Calculated properties

Formula & Symmetry & System & Method & Result \\
\hline
ErNiSi2 & Cmcm & - & r2SCAN & ρ$_{calc}$ 7.43 g/cm^3; signed distance to the hull of all other phases (positive above) -28 meV/atom; electronic density of states at the Fermi level N(E$_{F}$) 0.33 per eV per atom \\
GeMg$_{3}$Te$_{16}$Zn$_{12}$ & I$\bar{4}$m2, no. 119 & (100) surface & r2SCAN & surface formation energy 0.29 J m-2 \\